Simulation summary

reaction cyclo[CH(CH(CH3)2)CH2CH2CH(CH3)CH2CH2]* → cyclo[C(CH(CH3)2)CH2CH2CH(CH3)CH2CH2]* + H* on Ru(0001) by RPBE//rev-vdW-DF2 (remark: the reactant is unbound in this method, so this means little) → activation barrier relative to the adsorbed reactant 1.45 eV